DFT results

## Bi3SbSeTe5 in Cm, No. 8
PET-OMAD-S (machine-learned potential) results
cell volume per atom: 32.2 Å³ per atom

## α-germanium(111) surface, 6.7 Å thick hydrogen-passivated film
DFT-PBEsol results
calculated minimum direct band gap: 0.520 eV

## cobalt aluminide(10-10) surface in P6_3/mmc, No. 194, 4.6-Å-thick slab
DFT-PBEsol results
remark: doubtful: the cells may differ in a second way, such as a distortion that only some of them made, so their differences needn't come from the stated change
electron work function: 4.65 eV

## NbTiGe4 in F222, No. 22
PET-OMAD-S (machine-learned potential) results
heat of formation: -0.49 eV atom⁻¹